Computed values

Task: estimate the DFT (r2SCAN) result for Ag2Pd14Te9 (space group I4/m).
Answer: shortest Pd–Te distance 2.68 angstrom and shortest Ag–Pd distance 2.94 angstrom

Task: estimate the r2SCAN+rVV10 shifted to the HSE06 gap result for CsAlP2Se4S3 (space group C2).
Answer: long-wavelength refractive index 2.31, optical permittivity ε_opt 5.34, real refractive index (589 nm) 2.44, long-wavelength Δn 0.177, refractive-index anisotropy at 589 nm 0.241 and Abbe number (ν_d) 12

Task: estimate the DFT (r2SCAN) result for MgZnSi (space group F-43m).
Answer: volume-normalised absorption cross-section of a small spherical particle in water over 400–700 nm 3.7 μm²/μm³ and volume-normalised absorption cross-section of a small spherical particle in water over 700–1350 nm 0.06 μm²/μm³

Q: What does DFT (r2SCAN) give for BiAlO3 (space group P4mm, No. 99)?
A: The slope of E_g versus pressure is 5.1 meV/GPa, the calculated band gap volume deformation potential is -0.50 eV, the calculated derivative of the smallest direct gap with respect to ln V is 0.70 eV and the incompressibility K is 98.4 GPa.

Q: What does r2SCAN+rVV10 give for C24H28O11S2 (space group C2, No. 5)?
A: The heat of formation is -0.35 eV per atom.

Q: What does DFT (r2SCAN) give for Sr2CmRuO6 (space group P21/c, No. 14)?
A: The E_hull is 0.0 meV/atom, the cohesive energy is 5.70 eV per atom, the crystallographic density D_x is 7.29 g/cm³, the total magnetization is 4 μB per formula unit and the SOC-corrected formation energy is -2.628 eV per atom.

Q: What does DFT (r2SCAN) give for La3Au8In3 (space group Immm, No. 71)?
A: The La 5d partial density of states at the Fermi level per eV per La atom is 0.87, the La 4f partial density of states at the Fermi level per eV per La atom is 0.12, the Au 5d partial density of states at the Fermi level per eV per Au atom is 0.074, the In 5s partial density of states at the Fermi level per eV per In atom is 0.056 and the In 5p partial density of states at the Fermi level per eV per In atom is 0.56.

Task: estimate the r2SCAN shifted to the HSE06 gap result for K3CuH4 (space group Pmmn, No. 59).
Answer: long-wavelength refractive index 1.82, optical permittivity ε_opt 3.32, real refractive index (589 nm) 1.90, long-wavelength Δn 0.031, refractive-index anisotropy at 589 nm 0.046 and Abbe number (ν_d) 13

Q: What does DFT (r2SCAN) give for V4CH3 (space group R-3m, No. 166)?
A: The imaginary part of the interband dielectric function at 0.5 eV is 82, the imaginary part of the interband dielectric function at 0.75 eV is 66, the imaginary part of the interband dielectric function at 1 eV is 57, the imaginary part of the interband dielectric function at 1.25 eV is 43, the imaginary part of the interband dielectric function at 1.5 eV is 33 and the imaginary part of the interband dielectric function at 2 eV is 22.

Task: estimate the r2SCAN+rVV10 result for Ba2GaBiO (space group P21/m, No. 11).
Answer: E_hull 68 meV/atom, cohesive energy 4.16 eV per atom, crystallographic density D_x 6.14 g/cm³ and SOC-corrected formation energy -1.573 eV per atom

Task: estimate the DFT (r2SCAN) result for Sr6GaSi2 (space group Immm, No. 71).
Answer: logarithmic volume derivative of the magnetic moment -0.09 and incompressibility K 25.4 GPa

Task: estimate the DFT (r2SCAN) result for Co3Pt (space group I4/mmm).
Answer: saturation magnetization 1.49 T and spin polarization P at the Fermi energy -71 %
In the lab, Co3Pt (phase not stated) shows a saturation magnetisation of 1.382 T (chemically ordered).

Task: estimate the r2SCAN+rVV10 result for C10H6Cu2N4 (space group C2/c, No. 15).
Answer: elastic constant C11 14.0 GPa, elastic constant C12 8.0 GPa, elastic constant C13 12.0 GPa, elastic constant C22 51.0 GPa, elastic constant C23 14.0 GPa and elastic constant C33 28.0 GPa

Q: What does r2SCAN+rVV10 give for In2Te2S (space group Imm2, No. 44)?
A: The splitting of the top two valence bands is 0.00 eV.

Q: What does DFT (r2SCAN) give for RbLiMgO2 (space group C2/m, No. 12)?
A: The heat of formation is -2.10 eV per atom.

Task: estimate the DFT (r2SCAN) result for Sc3RuCu2 (space group P4/mmm, No. 123).
Answer: color coordinate L* 74, colour parameter a* -4, CIELAB yellow-blue coordinate b* 6 and CIE 1976 a,b chroma 7